Formula	Symmetry	Theory	Result
ZnBeSnSiN4	Pc, monoclinic	r²SCAN	crystallographic density D_x 5.42 g cm⁻³; energy relative to competing phases 30 meV/atom; cohesive energy of the solid 4.74 eV atom⁻¹
Ca5Y4Ge10	Cmmm	r²SCAN	crystallographic density D_x 4.78 g cm⁻³; energy relative to competing phases 26 meV/atom; cohesive energy of the solid 4.25 eV atom⁻¹; D(E_F) 0.30 per eV per atom
Sr3As8Te3	Pmn21	r²SCAN+rVV10	crystallographic density D_x 5.05 g cm⁻³; energy relative to competing phases 32 meV/atom; cohesive energy of the solid 3.54 eV atom⁻¹
WC-type RuB	-	r²SCAN	crystallographic density D_x 9.24 g cm⁻³; energy relative to competing phases -58 meV/atom; cohesive energy of the solid 6.60 eV atom⁻¹; D(E_F) 0.25 per eV per atom
VS3	P21/m, monoclinic	r²SCAN+rVV10	crystallographic density D_x 3.43 g cm⁻³; energy relative to competing phases 23 meV/atom; cohesive energy of the solid 4.33 eV atom⁻¹
Si2Te	Cmcm, orthorhombic	r²SCAN+D4	crystallographic density D_x 3.91 g cm⁻³; energy relative to competing phases 56 meV/atom; D(E_F) 0.07 per eV per atom
wurtzite-derived Zn3MoN4	-	r²SCAN	crystallographic density D_x 5.95 g cm⁻³; energy relative to competing phases -128 meV/atom; cohesive energy of the solid 3.99 eV atom⁻¹
ScPdSn	F-43m, cubic	LDA	crystallographic density D_x 7.31 g cm⁻³; energy relative to competing phases 58 meV/atom; D(E_F) 1.00 per eV per atom
TiSi(P2O7)2	P-3	r²SCAN+rVV10	crystallographic density D_x 2.88 g cm⁻³; energy relative to competing phases 27 meV/atom; cohesive energy of the solid 5.78 eV atom⁻¹
Hf3SnO8	C2/c	r²SCAN	crystallographic density D_x 8.92 g cm⁻³; cohesive energy of the solid 7.06 eV atom⁻¹
Ni2Ga2Ge	P63/mmc, hexagonal	r²SCAN	crystallographic density D_x 7.57 g cm⁻³; energy relative to competing phases 119 meV/atom; cohesive energy of the solid 4.00 eV atom⁻¹; D(E_F) 0.30 per eV per atom
Hf2Te	C2/m, monoclinic	r²SCAN+rVV10	crystallographic density D_x 11.61 g cm⁻³; energy relative to competing phases 95 meV/atom; cohesive energy of the solid 5.79 eV atom⁻¹; D(E_F) 0.46 per eV per atom